DFT results

wurtzite Al0.75Sc0.25N doped with 4.17% Lu on the cation sites, zero stress, single Al34Sc12Lu2N48 SQS, monodomain state by HSE06 (remark: not checked against measurements) → piezoelectric stress coefficient e33 2.28 C/m², piezoelectric stress coefficient e31 -0.71 C/m², piezoelectric stress coefficient e15 -0.27 C/m², piezoelectric stress constant e31,f of a clamped thin film -1.97 C/m²
GaN (wurtzite), Zn content 16.7% and Hf content 16.7% of cation sites, (0001) monodomain film, in-plane biaxial strain 0%, a single quasi-random Ga32Zn8Hf8N48 configuration by r2SCAN (remark: not checked against measurements) → piezoelectric stress coefficient e33 1.47 C/m², piezoelectric stress coefficient e31 -0.48 C/m², piezoelectric stress coefficient e15 -0.25 C/m², piezoelectric stress constant e31,f of a clamped thin film -1.08 C/m²
magnesium-doped ZrO2 in the polar Pca2_1 phase, Mg on 3.12% of cation sites with compensating V_O on 1.56% of O sites, σ = 0, Zr31MgO63 SQS (one configuration), monodomain, direction 1 = longest axis, direction 3 = +P defined from the fluorite structure by PBEsol (remark: not checked against measurements) → piezoelectric stress coefficient e33 -1.38 C/m², piezoelectric stress coefficient e31 -1.38 C/m², piezoelectric stress coefficient e32 -1.73 C/m², piezoelectric stress coefficient e15 -0.24 C/m², piezoelectric stress coefficient e24 0.75 C/m²
lanthanum-doped Hf0.75Zr0.25O2 in the polar Pca2_1 phase, La on 6.25% of cation sites with compensating V_O on 1.56% of O sites, σ = 0, Hf23Zr7La2O63 SQS (one configuration), monodomain, direction 1 = longest axis, direction 3 = +P defined from the fluorite structure by PBEsol (remark: not checked against measurements) → piezoelectric stress coefficient e33 -1.41 C/m², piezoelectric stress coefficient e31 -1.50 C/m², piezoelectric stress coefficient e32 -1.52 C/m², piezoelectric stress coefficient e15 -0.27 C/m², piezoelectric stress coefficient e24 0.65 C/m²
wurtzite Al0.67Sc0.33N with B on 8.33% of the cation sites, (0001) film at -3% biaxial strain, one quasi-random Al28Sc16B4N48 cell, single domain by r²SCAN+rVV10 (remark: not checked against measurements) → piezoelectric stress coefficient e33 1.46 C/m², piezoelectric stress coefficient e31 -0.72 C/m², piezoelectric stress coefficient e15 -0.50 C/m², piezoelectric stress constant e31,f of a clamped thin film -1.47 C/m²